Calculated properties

Compound & System & Functional & Remark & Result \\
\hline
surface reaction SiH$_4$_ads → SiH$_3$_ads + H_ads on Mo(110) with 8.0 × 10¹⁴ cm⁻² of preadsorbed O & 1.12 nm² surface supercell & optB88-vdW//rev-vdW-DF2 & the same calculation in rev-vdW-DF2 missed its lab check on clean surfaces' barriers; the layer rearranges into a higher form than its reference, and a lower one may exist; an adsorbed state may be short-lived; the top lies below the separated reactants or products & activation barrier for the back reaction starting from separately adsorbed products -0.22 eV \\
reaction Al(CH3)2* → Al(CH3)* + CH3* on Al/Ni-terminated NiAl(110) precovered with 6.4 CH per nm² & 0.94 nm² surface supercell & optB88-vdW//rev-vdW-DF2 & the same calculation in rev-vdW-DF2 missed its lab check on clean surfaces' barriers; the layer rearranges into a lower form than its reference; the layer has a lower arrangement that the search missed & activation barrier for the back reaction starting from separately adsorbed products 0.11 eV \\
reaction CCHC* → CHC* + C* on Ru(0001) precovered with 3.9 CN per nm² & 1.02 nm² surface supercell & optB88-vdW//rev-vdW-DF2 & the same calculation in rev-vdW-DF2 missed its lab check on clean surfaces' barriers & activation barrier for the back reaction starting from separately adsorbed products 0.85 eV; ΔE$_{TS}$ relative to the clean surface (gas-phase reference for both) 0.60 eV \\
O-precovered Ir(111) (9.7 × 10¹⁴ O cm⁻²): H$_2$* → 2 H* & 1.03 nm² surface supercell & optB88-vdW//rev-vdW-DF2 & the same calculation in rev-vdW-DF2 missed its lab check on clean surfaces' barriers; the layer rearranges into a higher form than its reference, and a lower one may exist; the barrier may be too high, as the path starts above the reactants' lowest state; a stray imaginary mode, so a lower structure may lie near; the search may have missed a lower arrangement of the layer; DFT didn't follow the whole path & activation barrier for the back reaction starting from separately adsorbed products 0.35 eV \\
the reaction Co(Cp)* → Co(cyclo[CCHCHCHCH])* + H* on Co/Si-terminated CoSi(100) precovered with 13.7 Si per nm² & 1.17 nm² cell & RPBE//rev-vdW-DF2 & the surface itself rearranges & activation barrier for the back reaction starting from separately adsorbed products 2.06 eV; ΔE$_{TS}$ relative to the clean surface (gas-phase reference for both) 0.90 eV \\
reaction Ti(N(CH3)2)4* → Ti(N(CH3)2)3* + N(CH3)2* on Si-terminated C54-TiSi2(111) precovered with 8.8 Si per nm² & 1.82 nm² surface supercell & r²SCAN+rVV10//rev-vdW-DF2 & the same calculation in rev-vdW-DF2 missed its lab check on clean surfaces' barriers; the surface itself rearranges; the barrier may be far too high, as the path may not begin at the reactant's lowest pose; the search may have missed a lower arrangement of the layer; DFT didn't follow the whole path & activation barrier for the back reaction starting from separately adsorbed products 1.83 eV \\
MoF$_6$* → MoF$_5$* + F* on Si-terminated tetragonal MoSi$_2$(112) with 9.7 F/nm² preadsorbed & 1.24 nm² surface supercell & RPBE//rev-vdW-DF2 & the surface itself rearranges; the layer rearranges into a higher form than its reference, and a lower one may exist; an adsorbed state may be short-lived; it may split as it lands; the barrier may be too high, as the path starts above the reactants' lowest state; may include a further rebuilding of the surface; the top lies below the separated reactants or products & activation barrier for the back reaction starting from separately adsorbed products -0.83 eV \\
AlH(CH$_3$)$_2$* → AlH(CH$_3$)* + CH$_3$* on acac-precovered, Al-terminated θ-CuAl$_2$(001) (2.2 acac/nm²) & 1.83 nm² cell, acac: acetylacetonate & optB88-vdW//rev-vdW-DF2 & the same calculation in rev-vdW-DF2 missed its lab check on clean surfaces' barriers; the surface itself rearranges; the layer rearranges into a higher form than its reference, and a lower one may exist; the layer has a lower arrangement that the search missed; counts from the reactant's rearranged layer & activation barrier for the back reaction starting from separately adsorbed products 0.54 eV \\